Computed values

Calculations on vacancy-assisted Bi migration in Ta (Im-3m) (replacing tantalum, with a tantalum-site vacancy as its partner) with r2SCAN yield a Bader charge of Bi (at the transition state) of -0.79 e, a magnetic moment of Bi (at the transition state) of 0 μB, a relaxation volume (at the transition state) of -1.1 Å³ and a shortest Bi-Ta distance (at the transition state) of 2.94 Å.
With r2SCAN, we obtain for a Bi<sub>W</sub> center in WC (P-6m2) a Bader charge of Bi of 1.10 e, a magnetic moment of Bi of 0 μB, a relaxation volume of 8.6 Å³, a shortest Bi-C distance of 2.38 Å and a shortest Bi-W distance of 2.87 Å.
Calculations on vacancy-assisted Bi migration in Ta<sub>2</sub>N (P-31m) (replacing tantalum, with a tantalum-site vacancy as its partner) with r2SCAN yield a Bader charge of Bi (in the lowest state) of -0.46 e, a magnetic moment of Bi (in the lowest state) of 0 μB, a relaxation volume (in the lowest state) of 5.2 Å³, a shortest Bi-Ta distance (in the lowest state) of 2.66 Å and a shortest Bi-N distance (in the lowest state) of 2.96 Å.
With PBEsol, we obtain for decohesion at a (0001) layer of bismuth atoms substituting for cobalt in Co (P6<sub>3</sub>/mmc) (Bi coverage 4.78 atoms nm⁻² or 1 per 4 primitive 1×1 cells, no net cell charge, cleavage through a 1.98 Å interlayer gap, Bi on the relaxed free surface after separation) a Bader charge of Bi of 0.17 e, a shortest Bi-Co distance of 2.725 Å, a height of Bi above the outermost host atom of 1.18 Å and a magnetic moment of Bi of 0.03 μB.
Calculations on substitutional Bi on the Zr site in amorphous Ru<sub>50</sub>Zr<sub>50</sub> (unweighted average over sites) with r2SCAN (remark: a learned potential made the glass) yield a Bader charge of Bi of -0.25 e, a Bader volume of Bi of 24.1 Å³, a magnetic moment of Bi of 0 μB and a distance from Bi to its nearest atom of 2.80 Å.